Calculated properties

crystal; symmetry; system; method; remark; displacement threshold T_d for residual damage of any type [eV]; minimum recoil energy to create a vacancy–interstitial pair of either the recoiling atom or another atom [eV]
aluminum nitride AlN; #186; knocked-on aluminum atom, wurtzite structure, bonded to 4 N, 192-atom cell at 0 K, kicked along [-0.51 0.89 -0.38 -1], 42° from pointing at a bonded neighbour, on a line that passes 0.5 Å from the N atom 4.3 Å ahead; r2SCAN molecular dynamics; not checked against measurements; 49.1; 49.1